Computed values

Calculations on B1 CdO (ε_biax = -0.8% in the (001) plane) with HISS yield a lowest optical-branch frequency at the BZ center (negative for an imaginary mode) of 230.6 cm^-1.